{"formula": "C12H14O5S", "sg": "P-1", "xc": "r2SCAN+rVV10", "n(C 2p) per atom summed over filled states": 2.7, "band center ε_2p − E_VBM of occupied C states [eV]": -3.99, "n(H 1s) per atom summed over filled states": 0.7, "band center ε_1s − E_VBM of occupied H states [eV]": -5.40, "n(O 2p) per atom summed over filled states": 4.6, "band center ε_2p − E_VBM of occupied O states [eV]": -3.58}
{"formula": "Sc3AuZn8", "sg": "R3m", "xc": "r²SCAN", "n(Sc 3d) per atom summed over filled states": 2.2, "barycentre of the filled part of the Sc 3d band referenced to the Fermi energy [eV]": -1.74, "n(Au 5d) per atom summed over filled states": 9.7, "barycentre of the filled part of the Au 5d band referenced to the Fermi energy [eV]": -5.05, "n(Zn 3d) per atom summed over filled states": 10, "barycentre of the filled part of the Zn 3d band referenced to the Fermi energy [eV]": -7.74}
{"formula": "Tc2H", "sg": "P-3m1", "xc": "r²SCAN", "n(Tc 4d) per atom summed over filled states": 6.1, "barycentre of the filled part of the Tc 4d band referenced to the Fermi energy [eV]": -2.85, "n(H 1s) per atom summed over filled states": 1.1, "barycentre of the filled part of the H 1s band referenced to the Fermi energy [eV]": -7.99}
{"formula": "C23H40N2O5", "sg": "P1", "xc": "r2SCAN+rVV10", "n(C 2p) per atom summed over filled states": 2.9, "band center ε_2p − E_VBM of occupied C states [eV]": -4.28, "n(H 1s) per atom summed over filled states": 0.7, "band center ε_1s − E_VBM of occupied H states [eV]": -4.85, "n(O 2p) per atom summed over filled states": 4.6, "band center ε_2p − E_VBM of occupied O states [eV]": -3.15}
{"formula": "C12H12ClNO3", "sg": "P-1", "xc": "r2SCAN+rVV10", "n(C 2p) per atom summed over filled states": 2.7, "band center ε_2p − E_VBM of occupied C states [eV]": -4.86, "n(H 1s) per atom summed over filled states": 0.7, "band center ε_1s − E_VBM of occupied H states [eV]": -5.48, "n(O 2p) per atom summed over filled states": 4.5, "band center ε_2p − E_VBM of occupied O states [eV]": -3.53}
{"formula": "TbNi4P2", "sg": "P4_2/mnm", "xc": "r²SCAN", "n(Tb 5d) per atom summed over filled states": 2.5, "n(Ni 3d) per atom summed over filled states": 8.8, "barycentre of the filled part of the Ni 3d band referenced to the Fermi energy [eV]": -2.15, "n(P 3p) per atom summed over filled states": 3.8, "barycentre of the filled part of the P 3p band referenced to the Fermi energy [eV]": -4.97}
{"formula": "Hf2V3Rh", "sg": "R-3m", "xc": "r²SCAN", "n(Hf 5d) per atom summed over filled states": 3.1, "barycentre of the filled part of the Hf 5d band referenced to the Fermi energy [eV]": -1.68, "n(V 3d) per atom summed over filled states": 3.9, "barycentre of the filled part of the V 3d band referenced to the Fermi energy [eV]": -1.40, "n(Rh 4d) per atom summed over filled states": 8.2, "barycentre of the filled part of the Rh 4d band referenced to the Fermi energy [eV]": -3.58}
{"formula": "CmIrO4", "sg": "P2_1/c", "xc": "r²SCAN", "occupation number n_6d per Cm atom": 1.1, "centroid of the occupied Cm 6d PDOS (E_F = 0) [eV]": -4.22, "occupation number n_5f per Cm atom": 7.1, "centroid of the occupied Cm 5f PDOS (E_F = 0) [eV]": -1.65, "n(Ir 5d) per atom summed over filled states": 6.4, "barycentre of the filled part of the Ir 5d band referenced to the Fermi energy [eV]": -4.20}
{"formula": "Mg2TiIr5B2", "sg": "P4/mbm", "xc": "r²SCAN", "n(Ti 3d) per atom summed over filled states": 2.8, "barycentre of the filled part of the Ti 3d band referenced to the Fermi energy [eV]": -2.80, "n(Ir 5d) per atom summed over filled states": 8.1, "barycentre of the filled part of the Ir 5d band referenced to the Fermi energy [eV]": -3.27, "n(B 2p) per atom summed over filled states": 2.7, "barycentre of the filled part of the B 2p band referenced to the Fermi energy [eV]": -5.28}
{"formula": "C14H11EuN2O11", "sg": "P-1", "xc": "r2SCAN+rVV10", "n(Eu 4f) per atom summed over filled states": 6.2, "band center ε_4f − E_VBM of occupied Eu states [eV]": -0.81, "n(C 2p) per atom summed over filled states": 2.4, "band center ε_2p − E_VBM of occupied C states [eV]": -5.10, "n(O 2p) per atom summed over filled states": 4.7, "band center ε_2p − E_VBM of occupied O states [eV]": -3.21}
{"formula": "LaRhGa2", "sg": "P21/m", "xc": "r²SCAN", "n(La 5d) per atom summed over filled states": 2.1, "barycentre of the filled part of the La 5d band referenced to the Fermi energy [eV]": -2.86, "n(La 4f) per atom summed over filled states": 0.2, "barycentre of the filled part of the La 4f band referenced to the Fermi energy [eV]": -1.85, "n(Rh 4d) per atom summed over filled states": 8.3, "barycentre of the filled part of the Rh 4d band referenced to the Fermi energy [eV]": -2.77}
{"formula": "ZnGa11", "sg": "P6/mmm", "xc": "r²SCAN", "n(Zn 3d) per atom summed over filled states": 10, "barycentre of the filled part of the Zn 3d band referenced to the Fermi energy [eV]": -7.53, "n(Ga 4s) per atom summed over filled states": 1.2, "barycentre of the filled part of the Ga 4s band referenced to the Fermi energy [eV]": -5.26, "n(Ga 4p) per atom summed over filled states": 1.8, "barycentre of the filled part of the Ga 4p band referenced to the Fermi energy [eV]": -4.37}